compound; symmetry; system; functional; remark; result
monoclinic HfO₂; P2₁/c, #14; Na_Hf center, total magnetic moment 2 μB for q = +1 and 1 μB for q = 0; r2SCAN meta-GGA; "the same atoms are lower as another defect; one charge would lose its carrier to a band; from an extrapolated curve; such values missed their lab check"; "ΔE_rel at q = +1, initial geometry q = 0 0.84 eV; Huang–Rhys factor for lattice relaxation after the charge-state change 0 → +1, evaluated in charge state +1 32"
α-GaN; -; Sn_Ga-v_Ga associate, total magnetic moment 2 μB for q = 0 and 1 μB for q = -1; HISS; such values missed their lab check; "ΔE_rel at q = 0, initial geometry q = -1 0.71 eV; Huang–Rhys factor for lattice relaxation after the charge-state change -1 → 0, evaluated in charge state 0 16; effective vibrational energy ħΩ of the charge 0 state along the 0/-1 configuration coordinate 39 meV; ΔE_rel at q = -1, initial geometry q = 0 0.74 eV; Huang–Rhys factor for lattice relaxation after the charge-state change 0 → -1, evaluated in charge state -1 16; effective vibrational energy ħΩ of the charge -1 state along the 0/-1 configuration coordinate 41 meV"